Simulation summary

* lutetium scandium copper oxide LuScCu2O4 (P-3m1): DFT-r2SCAN volume 13.6 Å³/atom
* RbCdClBr2 (P2_1/m): LAK (remark: doubtful: it includes the strain energy of another functional's geometry) energy of formation -1.69 eV/atom